Within BEEF-vdW, Au3Cu3Ga2 (Pmmm) is found to have a mean density of states in a window of roughly ±0.2 eV centred on EF of 0.312 states/eV per atom.
SrPd2GeP (I4mm) was studied in HSE06, where its mean density of states in a window of roughly ±0.2 eV centred on EF equals 0.310 states/eV per atom.
Within r2SCAN, Mn2Ir2Co2GaSi (P-4m2) ((001) plane strained biaxially by -0.75%) is found to have a mean density of states in a window of roughly ±0.2 eV centred on EF of 0.333 states/eV per atom, a spin polarization ratio near the Fermi energy of 74.21 % and a largest single-site spin moment (m_max) of 3.467 μ_B.
Within v2-sregTM, MnB4 (Immm) (+2.4% biaxial strain in (100), no Poisson relaxation) is found to have a mean density of states in a window of roughly ±0.2 eV centred on EF of 0.121 states/eV per atom, a spin polarization ratio near the Fermi energy of -17.71 % and a largest single-site spin moment (m_max) of 0.634 μ_B.
BaRh2B2 (I4/mmm) was studied in LDA, where its mean density of states in a window of roughly ±0.2 eV centred on EF equals 0.248 states/eV per atom.
Within AM05+SOC, Ni2Ag3 (Immm) (using the Ni2Cu3 cell parameters) is found to have a mean density of states in a window of roughly ±0.2 eV centred on EF of 0.784 states/eV per atom.
Within PBEsol, BaTaAs2 (P63/mmc) is found to have a mean density of states in a window of roughly ±0.2 eV centred on EF of 0.546 states/eV per atom.
Within HSE12, YZrN2 (P4/mmm) is found to have a mean density of states in a window of roughly ±0.2 eV centred on EF of 0.162 states/eV per atom and an average vF of 11.66 10⁵ m/s.